Simulation summary

Within r2SCAN meta-GGA, Ba5TaN4F2 [Amm2] is found to have a mean Bader effective charge Q$_{B}$ of Ba of 1.36 e, a mean Bader effective charge Q$_{B}$ of Ta of 2.35 e, a mean Bader effective charge Q$_{B}$ of N of -1.77 e and a mean Bader effective charge Q$_{B}$ of F of -0.88 e. Mg$_{2}$Ca$_{4}$Sr [Cmmm] was studied in r2SCAN meta-GGA, where its elastic constant C$_{44}$ equals 5.6 GPa, its elastic constant C$_{55}$ equals 7.2 GPa and its elastic constant C$_{66}$ equals 5.1 GPa. tantalite-(Mn) (Ta$_{2}$MnO$_{6}$) was studied in r²SCAN+U, where its bulk modulus equals 153 GPa. Ni$_{6}$CoMo [Amm2] was studied in r2SCAN meta-GGA, where its elastic constant C$_{44}$ equals 141 GPa, its elastic constant C$_{55}$ equals 148 GPa and its elastic constant C$_{66}$ equals 145 GPa.